DFT results

| crystal | system | theory | remark | result |
|---|---|---|---|---|
| pseudomorphic Ta on Au(110) | - | DFT (PBEsol) | the same calculation in r2SCAN+rVV10 missed its lab check on wetting | energy cost per film atom of growing monolayer 1 from strain-free bulk metal (negative when wetting is favoured) 1.32 eV; differential formation energy per atom of monolayer 2 (reference: unstrained bulk metal) 0.04 eV; differential formation energy per atom of monolayer 3 (reference: unstrained bulk metal) 0.09 eV; energy per unit area to cover the bare substrate with one monolayer taken from the bulk metal 1.79 J/m^2; energy released per atom on forming the first monolayer from free gas-phase atoms (positive if exothermic) 7.61 eV; first-monolayer subsurface energy relative to the surface overlayer, per atom (negative if burial is favoured) -1.28 eV |
| Si(111) covered by 1 ML H (one per top Si atom) | etch step (*Si)GeCl3 + Cl(g) → *Si• + GeCl4(g) (Cl• breaking the last Ge-Si back bond, from the Ge side), A = 1.15 nm² per surface cell | RPBE//r2SCAN+rVV10 | not checked against measurements; without the halogen atom's spin-orbit coupling | energy of adsorption before the reaction step (negative if bound) -0.15 eV; ΔE (separated reactants → separated products) -1.45 eV |